multilayer WS₂ with 5 layers in AbA-BaB-AbA-BaB-AbA registry, stacking notation starts at the bottom, capitals mark anions by r²SCAN+rVV10 => separation of the closest atomic planes of layers 1 and 2 (numbered bottom to top) 3.132 Å, separation of the closest atomic planes of layers 2 and 3 (numbered bottom to top) 3.124 Å, separation of the closest atomic planes of layers 3 and 4 (numbered bottom to top) 3.124 Å, separation of the closest atomic planes of layers 4 and 5 (numbered bottom to top) 3.132 Å